Relaxed structures from a DFT study of Se on Nb's site at the coherent twin boundary on (112) in Nb (Im-3m)

They can include metastable forms and reference structures, such as a clean host or a free molecule. Learned potentials proposed many of the starting structures, and made any amorphous part.

A guest at one site (Nb155Se), relaxed in r2SCAN with the slip held:
156
Lattice="0 -9.3442 0 8.5832 4.6721 0 0 0 35.1298" pbc="T T T"
Nb 0.508 -7.008 0.665
Nb 3.366 -7.008 0.668
Nb 0.522 -2.336 0.666
Nb 3.376 -2.336 0.663
Nb 6.23 -2.336 0.668
Nb 6.233 2.336 0.666
Nb 2.416 -4.675 2.011
Nb 5.279 -4.681 2.012
Nb 8.142 -4.677 2.006
Nb 2.416 0.003 2.011
Nb 5.279 0.009 2.012
Nb 8.142 0.005 2.006
Nb 7.166 -2.336 3.336
Nb 1.434 -7.008 3.374
Nb 1.464 -2.336 3.36
Nb 4.334 -2.336 3.356
Nb 4.301 2.336 3.361
Nb 7.167 2.336 3.364
Nb 0.477 -4.666 4.711
Nb 3.348 -4.679 4.727
Nb 6.202 -4.675 4.72
Nb 0.477 -0.006 4.711
Nb 3.348 0.007 4.727
Nb 6.202 0.003 4.72
Nb 2.408 -2.336 6.012
Nb 8.101 2.336 6.039
Nb 2.363 -7.008 6.065
Nb 5.245 -2.336 6.058
Nb 8.069 -2.336 6.068
Nb 5.204 2.336 6.078
Nb 1.412 -4.669 7.365
Nb 4.266 -4.676 7.409
Nb 7.114 -4.719 7.369
Nb 1.412 -0.003 7.365
Nb 4.266 0.004 7.409
Nb 7.114 0.047 7.369
Se 0.54 -7.008 8.649
Nb 0.596 -2.336 8.732
Nb 3.377 -7.008 8.801
Nb 3.396 -2.336 8.755
Nb 6.316 -2.336 8.76
Nb 6.326 2.336 8.777
Nb 2.053 -4.721 10.099
Nb 4.896 -4.668 10.117
Nb 7.741 -4.646 10.103
Nb 2.053 0.049 10.099
Nb 4.896 -0.005 10.117
Nb 7.741 -0.026 10.103
Nb 0.072 -7.008 11.426
Nb 0.028 -2.336 11.468
Nb 2.886 -2.336 11.503
Nb 5.745 -2.336 11.486
Nb 5.788 2.336 11.498
Nb 2.984 -7.008 11.59
Nb 0.969 -4.707 12.805
Nb 3.839 -4.651 12.831
Nb 6.715 -4.648 12.8
Nb 0.969 0.035 12.805
Nb 3.839 -0.021 12.831
Nb 6.715 -0.024 12.8
Nb 7.677 2.336 14.146
Nb 1.939 -7.008 14.179
Nb 1.92 -2.336 14.157
Nb 4.788 -2.336 14.169
Nb 7.658 -2.336 14.188
Nb 4.826 2.336 14.178
Nb 0.032 -4.678 15.51
Nb 2.891 -4.673 15.521
Nb 5.759 -4.665 15.518
Nb 0.032 0.006 15.51
Nb 2.891 0.001 15.521
Nb 5.759 -0.007 15.518
Nb 0.99 -7.008 16.868
Nb 3.857 -7.008 16.881
Nb 0.968 -2.336 16.865
Nb 3.827 -2.336 16.877
Nb 6.694 -2.336 16.871
Nb 6.7 2.336 16.86
Nb 1.922 -4.671 18.218
Nb 4.782 -4.67 18.228
Nb 7.641 -4.671 18.218
Nb 1.922 -0.001 18.218
Nb 4.782 -0.002 18.228
Nb 7.641 -0.001 18.218
Nb 0.006 -7.008 19.565
Nb 2.865 -7.008 19.564
Nb 2.86 -2.336 19.562
Nb 5.728 -2.336 19.564
Nb 5.724 2.336 19.573
Nb 8.578 2.336 19.561
Nb 0.953 -4.671 20.918
Nb 3.815 -4.671 20.923
Nb 6.677 -4.671 20.921
Nb 0.953 -0.001 20.918
Nb 3.815 -0.002 20.923
Nb 6.677 -0.001 20.921
Nb 1.912 -7.008 22.276
Nb 1.91 -2.336 22.272
Nb 4.774 -2.336 22.275
Nb 7.636 -2.336 22.275
Nb 4.771 2.336 22.279
Nb 7.631 2.336 22.275
Nb 0.026 -4.671 23.618
Nb 2.886 -4.67 23.618
Nb 5.748 -4.671 23.621
Nb 0.026 -0.001 23.618
Nb 2.886 -0.002 23.618
Nb 5.748 -0.001 23.621
Nb 0.973 -7.008 24.94
Nb 3.832 -7.008 24.94
Nb 0.971 -2.336 24.938
Nb 3.833 -2.336 24.94
Nb 6.694 -2.336 24.943
Nb 6.694 2.336 24.943
Nb 1.817 -4.672 26.326
Nb 4.679 -4.671 26.326
Nb 7.54 -4.672 26.326
Nb 1.817 0 26.326
Nb 4.679 -0.001 26.326
Nb 7.54 0 26.326
Nb 0.405 -7.008 27.687
Nb 3.268 -7.008 27.688
Nb 0.406 -2.336 27.69
Nb 3.266 -2.336 27.691
Nb 6.126 -2.336 27.691
Nb 6.129 2.336 27.691
Nb 2.429 -4.672 29.069
Nb 5.29 -4.671 29.07
Nb 8.151 -4.671 29.069
Nb 2.429 0 29.069
Nb 5.29 -0.001 29.07
Nb 8.151 -0.001 29.069
Nb 1.488 -7.008 30.392
Nb 1.487 -2.336 30.396
Nb 4.348 -2.336 30.396
Nb 7.21 -2.336 30.395
Nb 4.351 2.336 30.393
Nb 7.211 2.336 30.394
Nb 0.514 -4.673 31.739
Nb 3.376 -4.672 31.74
Nb 6.237 -4.672 31.739
Nb 0.514 0.001 31.739
Nb 3.376 0 31.74
Nb 6.237 0 31.739
Nb 2.418 -7.008 33.093
Nb 2.421 -2.336 33.093
Nb 5.28 -2.336 33.094
Nb 8.139 -2.336 33.094
Nb 5.28 2.336 33.092
Nb 8.142 2.336 33.094
Nb 1.464 -4.672 34.446
Nb 4.324 -4.676 34.447
Nb 7.186 -4.676 34.447
Nb 1.464 0 34.446
Nb 4.324 0.004 34.447
Nb 7.186 0.004 34.447

A guest at one site (Nb155Se), relaxed in r2SCAN with the slip held:
156
Lattice="0 -9.3442 0 8.5832 4.6721 0 0 0 35.1298" pbc="T T T"
Nb 0.477 -7.002 0.651
Nb 3.338 -7.012 0.656
Nb 0.477 -2.342 0.651
Nb 3.338 -2.332 0.656
Nb 6.194 -2.322 0.667
Nb 6.194 2.322 0.667
Nb 2.404 -4.672 1.989
Nb 5.267 -4.672 1.989
Nb 8.106 -4.672 1.968
Nb 2.402 0 2.016
Nb 5.259 0 2.022
Nb 8.111 0 2.015
Nb 1.444 -6.997 3.345
Nb 1.444 -2.347 3.345
Nb 4.313 -2.333 3.376
Nb 7.168 -2.331 3.379
Nb 4.313 2.333 3.376
Nb 7.168 2.331 3.379
Nb 0.471 0 4.613
Nb 0.512 -4.672 4.717
Nb 3.403 -4.672 4.673
Nb 6.243 -4.672 4.711
Nb 3.33 0 4.744
Nb 6.2 0 4.748
Nb 2.432 -6.961 6.041
Nb 2.432 -2.383 6.041
Nb 5.282 -2.352 6.088
Nb 8.147 -2.333 6.052
Nb 8.147 2.333 6.052
Nb 5.282 2.352 6.088
Se 1.472 0 7.129
Nb 1.493 -4.672 7.376
Nb 4.338 -4.672 7.38
Nb 4.309 0 7.392
Nb 7.233 0 7.391
Nb 7.275 -4.672 7.45
Nb 0.668 -7.045 8.751
Nb 3.548 -6.941 8.788
Nb 3.548 -2.403 8.788
Nb 0.668 -2.3 8.751
Nb 6.379 -2.349 8.783
Nb 6.379 2.349 8.783
Nb 1.917 0 10.044
Nb 1.993 -4.672 10.116
Nb 4.879 0 10.074
Nb 7.754 0 10.112
Nb 4.829 -4.672 10.197
Nb 7.596 -4.672 10.278
Nb 2.815 -7.07 11.471
Nb 2.815 -2.274 11.471
Nb 5.688 -2.321 11.517
Nb 8.569 -2.34 11.473
Nb 5.688 2.321 11.517
Nb 8.569 2.34 11.473
Nb 0.935 -4.672 12.815
Nb 3.777 -4.672 12.842
Nb 0.943 0 12.821
Nb 3.804 0 12.8
Nb 6.661 0 12.832
Nb 6.64 -4.672 12.877
Nb 1.923 -7.018 14.161
Nb 1.923 -2.326 14.161
Nb 4.774 -2.316 14.176
Nb 7.647 -2.324 14.178
Nb 4.774 2.316 14.176
Nb 7.647 2.324 14.178
Nb 0.026 -4.672 15.52
Nb 2.888 -4.672 15.498
Nb 5.751 -4.672 15.521
Nb 0.025 0 15.53
Nb 2.878 0 15.519
Nb 5.744 0 15.533
Nb 0.989 -7.006 16.875
Nb 3.849 -7.011 16.869
Nb 0.989 -2.338 16.875
Nb 3.849 -2.333 16.869
Nb 6.714 -2.334 16.883
Nb 6.714 2.334 16.883
Nb 1.944 -4.672 18.209
Nb 4.805 -4.672 18.215
Nb 7.668 -4.672 18.227
Nb 1.941 0 18.225
Nb 4.8 0 18.223
Nb 7.665 0 18.225
Nb 0.037 -7.006 19.569
Nb 2.896 -7.005 19.559
Nb 0.037 -2.338 19.569
Nb 2.896 -2.339 19.559
Nb 5.757 -2.335 19.564
Nb 5.757 2.335 19.564
Nb 0.994 -4.672 20.921
Nb 3.853 -4.672 20.913
Nb 6.715 -4.672 20.917
Nb 0.996 0 20.922
Nb 3.855 0 20.918
Nb 6.716 0 20.922
Nb 1.949 -7.007 22.273
Nb 1.949 -2.337 22.273
Nb 4.809 -2.338 22.271
Nb 7.671 -2.336 22.276
Nb 4.809 2.338 22.271
Nb 7.671 2.336 22.276
Nb 0.061 -4.672 23.619
Nb 2.922 -4.672 23.615
Nb 5.785 -4.672 23.616
Nb 0.063 0 23.617
Nb 2.923 0 23.616
Nb 5.783 0 23.617
Nb 1.003 -7.007 24.944
Nb 3.864 -7.007 24.941
Nb 1.003 -2.337 24.944
Nb 3.864 -2.337 24.941
Nb 6.725 -2.337 24.943
Nb 6.725 2.337 24.943
Nb 1.838 -4.672 26.322
Nb 4.701 -4.672 26.32
Nb 7.561 -4.672 26.321
Nb 1.837 0 26.323
Nb 4.699 0 26.32
Nb 7.56 0 26.321
Nb 0.384 -7.009 27.685
Nb 3.245 -7.008 27.683
Nb 0.384 -2.335 27.685
Nb 3.245 -2.337 27.683
Nb 6.106 -2.337 27.684
Nb 6.106 2.337 27.684
Nb 2.397 -4.672 29.071
Nb 5.258 -4.672 29.075
Nb 8.119 -4.672 29.073
Nb 2.4 0 29.067
Nb 5.261 0 29.067
Nb 8.121 0 29.069
Nb 1.45 -7.009 30.389
Nb 1.45 -2.335 30.389
Nb 4.312 -2.336 30.391
Nb 7.172 -2.336 30.392
Nb 4.312 2.336 30.391
Nb 7.172 2.336 30.392
Nb 0.472 -4.672 31.738
Nb 3.336 -4.672 31.734
Nb 6.196 -4.672 31.736
Nb 0.473 0 31.735
Nb 3.335 0 31.728
Nb 6.193 0 31.733
Nb 2.379 -7.009 33.08
Nb 2.379 -2.335 33.08
Nb 5.239 -2.333 33.089
Nb 8.101 -2.335 33.09
Nb 5.239 2.333 33.089
Nb 8.101 2.335 33.09
Nb 1.428 -4.672 34.443
Nb 4.288 -4.672 34.443
Nb 1.432 0 34.438
Nb 4.283 0 34.45
Nb 7.145 0 34.444
Nb 7.149 -4.672 34.455

A guest at one site (Nb155Se), relaxed in r2SCAN with the slip held:
156
Lattice="0 -9.3442 0 8.5832 4.6721 0 0 0 35.1298" pbc="T T T"
Nb 0.499 -7.008 0.648
Nb 6.231 2.336 0.647
Nb 3.359 -7.008 0.674
Nb 0.51 -2.336 0.671
Nb 3.364 -2.336 0.671
Nb 6.228 -2.336 0.656
Nb 2.406 -4.681 2.023
Nb 5.274 -4.666 2.018
Nb 8.145 -4.655 2.011
Nb 2.406 0.009 2.023
Nb 5.274 -0.006 2.018
Nb 8.145 -0.017 2.011
Nb 4.33 -2.336 3.331
Nb 4.33 2.336 3.332
Nb 1.469 -7.008 3.398
Nb 1.458 -2.336 3.368
Nb 7.195 -2.336 3.373
Nb 7.165 2.336 3.35
Nb 0.479 -4.657 4.7
Nb 3.353 -4.685 4.703
Nb 6.222 -4.667 4.712
Nb 0.479 -0.015 4.7
Nb 3.353 0.013 4.703
Nb 6.222 -0.005 4.712
Nb 2.365 -2.336 6.047
Nb 5.193 -2.336 6.029
Nb 5.252 2.336 6.029
Nb 8.132 2.336 6.05
Nb 8.117 -2.336 6.061
Se 2.423 -7.008 6.163
Nb 1.419 -4.653 7.369
Nb 4.267 -4.682 7.37
Nb 7.143 -4.672 7.36
Nb 1.419 -0.019 7.369
Nb 4.267 0.01 7.37
Nb 7.143 0 7.36
Nb 0.576 -7.008 8.736
Nb 3.441 -2.336 8.743
Nb 6.303 -2.336 8.735
Nb 6.313 2.336 8.745
Nb 3.51 -7.008 8.788
Nb 0.559 -2.336 8.789
Nb 2.015 -4.672 10.113
Nb 4.885 -4.672 10.107
Nb 7.752 -4.661 10.106
Nb 2.015 0 10.113
Nb 4.885 0 10.107
Nb 7.752 -0.011 10.106
Nb 2.873 -7.008 11.496
Nb 2.858 -2.336 11.493
Nb 5.723 -2.336 11.495
Nb 8.582 -2.336 11.494
Nb 5.722 2.336 11.498
Nb 8.58 2.336 11.514
Nb 0.949 -4.674 12.823
Nb 3.815 -4.672 12.818
Nb 6.673 -4.667 12.821
Nb 0.949 0.002 12.823
Nb 3.815 0 12.818
Nb 6.673 -0.005 12.821
Nb 1.94 -7.008 14.159
Nb 1.93 -2.336 14.162
Nb 4.79 -2.336 14.156
Nb 7.653 -2.336 14.158
Nb 4.796 2.336 14.163
Nb 7.649 2.336 14.164
Nb 0.027 -4.676 15.518
Nb 2.888 -4.674 15.519
Nb 5.749 -4.669 15.517
Nb 0.027 0.004 15.518
Nb 2.888 0.001 15.519
Nb 5.749 -0.003 15.517
Nb 0.984 -7.008 16.874
Nb 3.843 -7.008 16.875
Nb 0.984 -2.336 16.872
Nb 3.842 -2.336 16.871
Nb 6.704 -2.336 16.874
Nb 6.705 2.336 16.872
Nb 1.93 -4.672 18.219
Nb 4.792 -4.671 18.217
Nb 7.653 -4.672 18.218
Nb 1.93 0 18.219
Nb 4.792 -0.001 18.217
Nb 7.653 0 18.218
Nb 0.018 -7.008 19.564
Nb 2.879 -7.008 19.565
Nb 0.017 -2.336 19.563
Nb 2.877 -2.336 19.567
Nb 5.739 -2.336 19.564
Nb 5.739 2.336 19.563
Nb 0.973 -4.672 20.92
Nb 3.834 -4.672 20.92
Nb 6.695 -4.672 20.919
Nb 0.973 0 20.92
Nb 3.834 0 20.92
Nb 6.695 0 20.919
Nb 1.931 -7.008 22.274
Nb 1.93 -2.336 22.273
Nb 4.792 -2.336 22.273
Nb 7.654 -2.336 22.272
Nb 4.79 2.336 22.274
Nb 7.651 2.336 22.273
Nb 0.043 -4.672 23.617
Nb 2.904 -4.671 23.619
Nb 5.765 -4.672 23.618
Nb 0.043 0 23.617
Nb 2.904 -0.001 23.619
Nb 5.765 0 23.618
Nb 0.986 -7.008 24.942
Nb 3.847 -7.008 24.944
Nb 0.986 -2.336 24.942
Nb 3.848 -2.336 24.944
Nb 6.708 -2.336 24.941
Nb 6.709 2.336 24.943
Nb 1.83 -4.673 26.324
Nb 4.691 -4.671 26.326
Nb 7.551 -4.672 26.323
Nb 1.83 0.001 26.324
Nb 4.691 -0.001 26.326
Nb 7.551 0 26.323
Nb 0.398 -7.008 27.688
Nb 3.259 -7.008 27.685
Nb 0.401 -2.336 27.686
Nb 3.26 -2.336 27.691
Nb 6.121 -2.336 27.69
Nb 6.121 2.336 27.687
Nb 2.418 -4.672 29.071
Nb 5.279 -4.673 29.073
Nb 8.142 -4.673 29.069
Nb 2.418 0 29.071
Nb 5.279 0.001 29.073
Nb 8.142 0.001 29.069
Nb 1.474 -7.008 30.393
Nb 1.475 -2.336 30.396
Nb 4.336 -2.336 30.398
Nb 7.199 -2.336 30.393
Nb 4.334 2.336 30.396
Nb 7.196 2.336 30.392
Nb 0.503 -4.672 31.736
Nb 3.361 -4.673 31.741
Nb 6.224 -4.674 31.735
Nb 0.503 0 31.736
Nb 3.361 0.001 31.741
Nb 6.224 0.002 31.735
Nb 2.409 -7.008 33.101
Nb 2.413 -2.336 33.097
Nb 5.266 -2.336 33.088
Nb 8.125 -2.336 33.098
Nb 5.272 2.336 33.095
Nb 8.133 2.336 33.093
Nb 1.455 -4.673 34.45
Nb 7.178 -4.674 34.447
Nb 1.455 0 34.45
Nb 7.178 0.002 34.447
Nb 4.313 -4.673 34.452
Nb 4.313 0.001 34.452

A guest at one site (Nb155Se), relaxed in r2SCAN with the slip held:
156
Lattice="0 -9.3442 0 8.5832 4.6721 0 0 0 35.1298" pbc="T T T"
Nb 0.495 -6.997 0.656
Nb 3.366 -7 0.656
Nb 0.495 -2.347 0.656
Nb 3.366 -2.344 0.656
Nb 6.23 -2.342 0.674
Nb 6.23 2.342 0.674
Nb 2.412 -4.672 2.001
Nb 5.244 -4.672 1.995
Nb 8.134 -4.672 2.005
Se 2.437 0 1.999
Nb 5.285 0 2.003
Nb 8.169 0 2.018
Nb 7.171 -2.332 3.347
Nb 7.171 2.332 3.347
Nb 1.446 -7.007 3.352
Nb 1.446 -2.337 3.352
Nb 4.311 -2.334 3.356
Nb 4.311 2.334 3.356
Nb 0.478 -4.672 4.727
Nb 3.35 -4.672 4.69
Nb 6.228 -4.672 4.7
Nb 0.488 0 4.708
Nb 3.343 0 4.713
Nb 6.207 0 4.703
Nb 2.384 -7.01 6.038
Nb 2.384 -2.334 6.038
Nb 5.236 -2.33 6.036
Nb 8.106 -2.333 6.039
Nb 5.236 2.33 6.036
Nb 8.106 2.333 6.039
Nb 1.43 -4.672 7.368
Nb 4.293 -4.672 7.357
Nb 7.151 -4.672 7.373
Nb 1.436 0 7.36
Nb 4.294 0 7.39
Nb 7.147 0 7.378
Nb 6.313 -2.341 8.747
Nb 6.313 2.341 8.747
Nb 0.594 -7.009 8.751
Nb 3.451 -7.005 8.75
Nb 0.594 -2.336 8.751
Nb 3.451 -2.339 8.75
Nb 2.02 -4.672 10.114
Nb 4.887 -4.672 10.109
Nb 7.751 -4.672 10.113
Nb 2.032 0 10.111
Nb 4.898 0 10.113
Nb 7.754 0 10.115
Nb 0.01 -7.011 11.497
Nb 2.87 -7.007 11.497
Nb 0.01 -2.333 11.497
Nb 2.87 -2.337 11.497
Nb 5.732 -2.341 11.499
Nb 5.732 2.341 11.499
Nb 0.951 -4.672 12.821
Nb 3.813 -4.672 12.819
Nb 6.676 -4.672 12.821
Nb 0.958 0 12.819
Nb 3.819 0 12.821
Nb 6.674 0 12.82
Nb 1.93 -7.008 14.165
Nb 1.93 -2.336 14.165
Nb 4.79 -2.337 14.165
Nb 7.651 -2.338 14.165
Nb 4.79 2.337 14.165
Nb 7.651 2.338 14.165
Nb 0.025 -4.672 15.52
Nb 2.886 -4.672 15.519
Nb 5.748 -4.672 15.52
Nb 0.027 0 15.519
Nb 2.887 0 15.519
Nb 5.747 0 15.519
Nb 0.981 -7.009 16.873
Nb 3.843 -7.008 16.874
Nb 0.981 -2.336 16.873
Nb 3.843 -2.336 16.874
Nb 6.703 -2.336 16.874
Nb 6.703 2.336 16.874
Nb 1.929 -4.672 18.219
Nb 4.79 -4.672 18.22
Nb 7.651 -4.672 18.221
Nb 1.929 0 18.221
Nb 4.789 0 18.22
Nb 7.65 0 18.22
Nb 0.015 -7.008 19.567
Nb 2.876 -7.009 19.567
Nb 0.015 -2.336 19.567
Nb 2.876 -2.336 19.567
Nb 5.737 -2.336 19.567
Nb 5.737 2.336 19.567
Nb 0.972 -4.672 20.921
Nb 3.832 -4.672 20.921
Nb 6.693 -4.672 20.922
Nb 0.971 0 20.922
Nb 3.832 0 20.922
Nb 6.694 0 20.921
Nb 1.928 -7.008 22.276
Nb 1.928 -2.336 22.276
Nb 4.789 -2.336 22.277
Nb 7.65 -2.336 22.276
Nb 4.789 2.336 22.277
Nb 7.65 2.336 22.276
Nb 0.042 -4.672 23.62
Nb 2.904 -4.672 23.622
Nb 5.763 -4.672 23.622
Nb 0.04 0 23.622
Nb 2.902 0 23.619
Nb 5.764 0 23.62
Nb 0.985 -7.008 24.944
Nb 3.846 -7.01 24.945
Nb 0.985 -2.336 24.944
Nb 3.846 -2.334 24.945
Nb 6.708 -2.336 24.945
Nb 6.708 2.336 24.945
Nb 1.826 -4.672 26.328
Nb 4.688 -4.672 26.33
Nb 7.552 -4.672 26.329
Nb 1.827 0 26.322
Nb 4.688 0 26.327
Nb 7.548 0 26.324
Nb 0.397 -7.006 27.689
Nb 3.258 -7.01 27.691
Nb 0.397 -2.338 27.689
Nb 3.258 -2.334 27.691
Nb 6.119 -2.333 27.69
Nb 6.119 2.333 27.69
Nb 2.423 -4.672 29.072
Nb 5.28 -4.672 29.07
Nb 8.137 -4.672 29.08
Nb 2.42 0 29.076
Nb 5.281 0 29.08
Nb 8.145 0 29.074
Nb 1.477 -7.008 30.396
Nb 1.477 -2.336 30.396
Nb 4.336 -2.333 30.401
Nb 7.199 -2.331 30.4
Nb 4.336 2.333 30.401
Nb 7.199 2.331 30.4
Nb 0.503 -4.672 31.747
Nb 3.365 -4.672 31.741
Nb 6.228 -4.672 31.736
Nb 0.495 0 31.723
Nb 6.225 0 31.738
Nb 3.357 0 31.756
Nb 2.401 -7.01 33.101
Nb 2.401 -2.334 33.101
Nb 5.266 -2.337 33.11
Nb 8.135 -2.345 33.103
Nb 5.266 2.337 33.11
Nb 8.135 2.345 33.103
Nb 4.332 -4.672 34.42
Nb 1.457 0 34.448
Nb 4.313 0 34.45
Nb 1.457 -4.672 34.457
Nb 7.186 -4.672 34.453
Nb 7.155 0 34.453

A guest at one site (Nb155Se), relaxed in r2SCAN with the slip held:
156
Lattice="0 -9.3442 0 8.5832 4.6721 0 0 0 35.1298" pbc="T T T"
Nb 3.325 -2.336 0.649
Se 0.498 -7.008 0.657
Nb 3.367 -7.008 0.655
Nb 0.498 -2.336 0.657
Nb 6.212 -2.336 0.659
Nb 6.254 2.336 0.665
Nb 2.412 -4.665 2.001
Nb 5.264 -4.678 1.99
Nb 8.128 -4.677 2.003
Nb 2.412 -0.007 2.001
Nb 5.264 0.006 1.99
Nb 8.128 0.005 2.003
Nb 1.449 -7.008 3.349
Nb 1.448 -2.336 3.342
Nb 4.329 -2.336 3.349
Nb 7.176 -2.336 3.348
Nb 4.306 2.336 3.347
Nb 7.16 2.336 3.378
Nb 0.502 -4.676 4.696
Nb 3.353 -4.68 4.693
Nb 6.223 -4.675 4.69
Nb 0.502 0.004 4.696
Nb 3.353 0.008 4.693
Nb 6.223 0.003 4.69
Nb 2.381 -2.336 6.041
Nb 5.239 -2.336 6.048
Nb 8.105 -2.336 6.034
Nb 5.24 2.336 6.049
Nb 8.106 2.336 6.049
Nb 2.387 -7.008 6.063
Nb 1.438 -4.672 7.371
Nb 4.299 -4.668 7.367
Nb 7.161 -4.672 7.366
Nb 1.438 -0.001 7.371
Nb 4.299 -0.004 7.367
Nb 7.161 0 7.366
Nb 0.591 -7.008 8.748
Nb 3.456 -7.008 8.743
Nb 3.453 -2.336 8.749
Nb 6.315 -2.336 8.744
Nb 0.594 -2.336 8.752
Nb 6.318 2.336 8.753
Nb 2.026 -4.672 10.117
Nb 4.889 -4.67 10.115
Nb 7.748 -4.67 10.116
Nb 2.026 0 10.117
Nb 4.889 -0.002 10.115
Nb 7.748 -0.002 10.116
Nb 0.01 -7.008 11.497
Nb 2.872 -7.008 11.498
Nb 0.006 -2.336 11.497
Nb 2.87 -2.336 11.498
Nb 5.73 -2.336 11.498
Nb 5.73 2.336 11.498
Nb 0.952 -4.672 12.822
Nb 3.813 -4.672 12.822
Nb 6.673 -4.671 12.822
Nb 0.952 0 12.822
Nb 3.813 0 12.822
Nb 6.673 -0.001 12.822
Nb 1.927 -7.008 14.167
Nb 1.927 -2.336 14.166
Nb 4.788 -2.336 14.167
Nb 7.65 -2.336 14.167
Nb 4.789 2.336 14.166
Nb 7.649 2.336 14.166
Nb 0.024 -4.672 15.521
Nb 2.885 -4.672 15.521
Nb 5.746 -4.672 15.52
Nb 0.024 0 15.521
Nb 2.885 0 15.521
Nb 5.746 0 15.52
Nb 0.981 -7.008 16.876
Nb 3.842 -7.008 16.876
Nb 0.98 -2.336 16.875
Nb 3.842 -2.336 16.876
Nb 6.703 -2.336 16.875
Nb 6.703 2.336 16.875
Nb 1.928 -4.672 18.222
Nb 4.79 -4.672 18.222
Nb 7.651 -4.672 18.222
Nb 1.928 0 18.222
Nb 4.79 0 18.222
Nb 7.651 0 18.222
Nb 0.015 -7.008 19.568
Nb 2.877 -7.008 19.568
Nb 0.016 -2.336 19.569
Nb 2.876 -2.336 19.568
Nb 5.737 -2.336 19.568
Nb 5.737 2.336 19.568
Nb 0.972 -4.672 20.923
Nb 3.834 -4.672 20.923
Nb 6.694 -4.672 20.923
Nb 0.972 0 20.923
Nb 3.834 0 20.923
Nb 6.694 0 20.923
Nb 1.929 -7.008 22.277
Nb 1.93 -2.336 22.278
Nb 4.79 -2.336 22.277
Nb 7.652 -2.336 22.277
Nb 4.791 2.336 22.277
Nb 7.652 2.336 22.277
Nb 0.044 -4.672 23.622
Nb 2.906 -4.673 23.622
Nb 5.766 -4.672 23.621
Nb 0.044 0 23.622
Nb 2.906 0.001 23.622
Nb 5.766 0 23.621
Nb 0.986 -7.008 24.946
Nb 3.849 -7.008 24.946
Nb 0.989 -2.336 24.947
Nb 3.849 -2.336 24.946
Nb 6.707 -2.336 24.946
Nb 6.709 2.336 24.946
Nb 1.831 -4.674 26.328
Nb 4.69 -4.674 26.329
Nb 7.553 -4.672 26.326
Nb 1.831 0.002 26.328
Nb 4.69 0.002 26.329
Nb 7.553 0 26.326
Nb 0.405 -7.008 27.695
Nb 3.265 -7.008 27.7
Nb 0.402 -2.336 27.691
Nb 3.262 -2.336 27.69
Nb 6.123 -2.336 27.701
Nb 6.126 2.336 27.694
Nb 2.418 -4.672 29.078
Nb 5.28 -4.676 29.077
Nb 8.141 -4.673 29.073
Nb 2.418 0 29.078
Nb 5.28 0.004 29.077
Nb 8.141 0.001 29.073
Nb 1.474 -7.008 30.409
Nb 1.473 -2.336 30.395
Nb 4.339 -2.336 30.394
Nb 7.192 -2.336 30.381
Nb 4.34 2.336 30.396
Nb 7.198 2.336 30.403
Nb 0.494 -4.676 31.748
Nb 0.494 0.004 31.748
Nb 3.356 -4.669 31.754
Nb 6.227 -4.664 31.75
Nb 3.356 -0.003 31.754
Nb 6.227 -0.008 31.75
Nb 2.403 -7.008 33.096
Nb 2.419 -2.336 33.066
Nb 5.273 -2.336 33.097
Nb 8.13 -2.336 33.095
Nb 5.25 2.336 33.095
Nb 8.131 2.336 33.101
Nb 1.451 -4.667 34.441
Nb 7.168 -4.679 34.443
Nb 1.451 -0.005 34.441
Nb 7.168 0.007 34.443
Nb 4.315 -4.666 34.453
Nb 4.315 -0.006 34.453
